With DFT (r2SCAN), we obtain for Cu4HgF12 [Immm, No. 71] a net magnetization of 0.00 μB per atom.
Calculations on KV(HPO3)2 [Cmc21, No. 36] with r2SCAN+U yield a spin splitting between the valence band edges of 1.64 eV and a width of the fully spin-polarized energy window above the CBM of 1.27 eV.
Calculations on Rb2Gd4Ag4S9 [C2/m] with DFT (r2SCAN) yield a mean Bader atomic volume of rubidium of 27.2 Å3, a mean Bader atomic volume of silver of 20.3 Å3, a mean Bader atomic volume of gadolinium of 16.9 Å3 and a mean Bader atomic volume of sulfur of 28.9 Å3.
With DFT (r2SCAN), we obtain for Fe4IrGa [P4/mmm, No. 123] an enthalpy of formation of -0.11 eV atom⁻¹.